Computed values

With DFT-PBEsol, we obtain for MnP-type NiSi [Pnma] (+5.4% shear strain between [001] and [100]) a density of states N(E) averaged over approximately E<sub>F</sub> ± 0.2 eV of 0.264 states/eV per atom, an E<sub>strained</sub> − E<sub>unstrained</sub> of 15.50 meV per atom and a shear component of the stress tensor of 7.700 GPa.